First-principles data

Calculations on HfTiBS [R3m] with r2SCAN+rVV10 yield an energy of formation of -1.25 eV per atom.

With r2SCAN+SOC, we obtain for NbMo4Pt2Ru [P-4m2] a calculated band gap of 0.00 eV.

With vdW-DF-C09, we obtain for Hf2SnS3Se3 [P3m1] a volume of 22.9 Å³ per atom.

Calculations on Ba2CaZn3O3S3 [R3] (under biaxial strain of -3% in the (0001) plane) with r2SCAN yield a lowest optical phonon at the zone centre (negative if imaginary) of 59.42 cm⁻¹, a mean electronic relative permittivity of 4.614, a long-wavelength refractive index (mean over directions) of 2.148 and a birefringence (extraordinary less ordinary index) of -0.174.

Calculations on FeRh2In [P4/mmm] with vdW-DF2 yield a density of states within about 0.2 eV of the Fermi level of 0.809 states/eV per atom, a mean Fermi velocity of 2.445 10⁵ m/s, a spin polarisation near the Fermi level of -63.99 % and a largest spin moment on one atom of 3.215 μB.

With r2SCAN+D3(BJ), we obtain for ordered Zn0.4Cd0.6Te [I-4m2] a hole mass (harmonic mean over directions) of 0.224 m_e.

Calculations on GaAl3N2P2 [P3m1] (+4.5% biaxial strain in the (0001) plane) with WC yield a volume of 16.3 Å³ per atom.

Calculations on LaZr3 [P-6m2] with PBEsol yield an elastic constant C13 of 45.34 GPa, an elastic constant C33 of 125.5 GPa, an elastic constant C44 of 13.01 GPa, a Drude plasma energy (mean over directions) of 3.833 eV, a Drude plasma energy (in the basal plane) of 3.869 eV and a Drude plasma energy (along c) of 3.759 eV.